Simulation summary

Compound; Symmetry; Case; Method; Remark; Result
IrSi; Pnma; C at a vacancy trap on the Si sublattice, C in 4-fold Ir coordination; r2SCAN meta-GGA; rough, from a coarse k-mesh; relaxation volume ΔV_rel -2.8 Å³
AlN; -; Si_Al-Ge_Al, ground-state structure at each charge state q; r2SCAN meta-GGA; not checked against measurements; "relaxation volume in charge state -2 with the Fermi level at the valence band maximum 11.7 Å³; relaxation volume in charge state -2 with the Fermi level at the conduction band minimum -1.8 Å³; dE_f/dε_∥ ((001) biaxial strain, tension positive, charge state -2, E_F = E_VBM) -285 meV/%; minimum ∂E_form/∂ε over orientations, uniaxial tension along [100] with lateral relaxation, charge state -2, Fermi level at E_v -113 meV/%; max. dE_f/dε over orientations (uniaxial stress ∥ [100], tensile ε > 0, q = -2, E_F = E_VBM) -79 meV/%"
TiAl; P4/mmm; C at a vacancy trap on the Ti sublattice, carbon with 2 Al and 3 Ti in its coordination shell; r2SCAN meta-GGA; "run without spin, though r2SCAN would give the crystal moments; rough, from a coarse k-mesh"; relaxation volume ΔV_rel 0.0 Å³
C; Fd-3m; B on C's site next to a vacancy of C, in its lowest form at each charge; HSE06 hybrid DFT; -; "relaxation volume in charge state +1 with the Fermi level at the valence band maximum 1.5 Å³; relaxation volume in charge state +1 with the Fermi level at the conduction band minimum 2.4 Å³; dE_f/dε_∥ ((001) biaxial strain, tension positive, charge state +1, E_F = E_VBM) -79 meV/%; minimum ∂E_form/∂ε over orientations, uniaxial tension along [110] with lateral relaxation, charge state +1, Fermi level at E_v -61 meV/%; max. dE_f/dε over orientations (uniaxial stress ∥ [110], tensile ε > 0, q = +1, E_F = E_VBM) -18 meV/%"
GaP; -; Cu_Ga, ground-state structure at each charge state q; HSE06 hybrid DFT; not checked against measurements; "relaxation volume in charge state -1 with the Fermi level at the valence band maximum -4.8 Å³; relaxation volume in charge state -1 with the Fermi level at the conduction band minimum -1.6 Å³; lower bound over defect orientations of the formation energy change per unit tensile biaxial strain in the (001) plane, charge -1, Fermi level at VBM -34 meV/%; largest (most positive) strain derivative of the formation energy among defect orientations, (001) biaxial tension, charge state -1, Fermi level at the valence band maximum 62 meV/%; minimum ∂E_form/∂ε over orientations, uniaxial tension along [110] with lateral relaxation, charge state -1, Fermi level at E_v -17 meV/%; max. dE_f/dε over orientations (uniaxial stress ∥ [110], tensile ε > 0, q = -1, E_F = E_VBM) 30 meV/%"
Si; -; Cl_Si, ground-state structure at each charge state q; DD-r2SCAN; -; "Ω_rel at q = 0 12.5 Å³; lowest (most negative or least positive) strain derivative of the formation energy among defect orientations, (001) biaxial tension, q = 0 -98 meV/%; (dE_f/dε_∥)_max over orientations, (001) biaxial strain, tension positive, q = 0 -96 meV/%; lowest slope of formation energy vs. tensile strain among defect orientations, uniaxial stress along [110], charge 0 -64 meV/%; dE_f/dε for uniaxial stress ∥ [110] (ε > 0 in tension, q = 0, max. over orientations) -28 meV/%"
Cu2Al3; P-3m1; off-center Cl on Al's site, the 2d Al site; r2SCAN meta-GGA; -; "defect relaxation volume (180-site supercell) 12.5 Å³; d_min(defect–Cu) 2.25 Å; off-center displacement of the Cl defect atom 0.87 Å; Bader charge of the Cl defect atom -0.91 e"
quartz (SiO₂); P3₂21; As_Si, ground-state structure at each charge state q; r2SCAN meta-GGA; not checked against measurements; "relaxation volume in charge state -1 with the Fermi level at the valence band maximum 20.3 Å³; relaxation volume in charge state -1 with the Fermi level at the conduction band minimum 5.4 Å³; dE_f/dε_∥ ((001) biaxial strain, tension positive, charge state -1, E_F = E_VBM) -99 meV/%; minimum ∂E_form/∂ε over orientations, uniaxial tension along [100] with lateral relaxation, charge state -1, Fermi level at E_v -54 meV/%; max. dE_f/dε over orientations (uniaxial stress ∥ [100], tensile ε > 0, q = -1, E_F = E_VBM) -17 meV/%"